Computed values

orthorhombic Pb3S2Se in No. 71 / PET-OMat-S (machine-learned potential) (remark: without LO-TO splitting) / ω_max(Γ): 190 1/cm
orthorhombic Sr3Cu2Ge3 in No. 63 / r2SCAN / length of lattice vector a: 4.264 Å / lattice parameter b: 11.52 Å / length of lattice vector c: 16.01 Å / ρ_calc: 5.130 g cm⁻³ / average nearest-neighbour interatomic distance: 2.752 Å / shortest nearest-neighbor distance: 2.458 Å
beta-In2S3, Sb-on-S substitution (Sb_{S}) (site 1 of 3), 1 in 24 / PBEsol / ΔE_sub: 2.55 eV
rhombohedral Fe4NiGa2 in No. 166, neutral missing Ga atom (V_{Ga}), 28-atom cell, from the pure elements / PBEsol / defect formation energy: 2.57 eV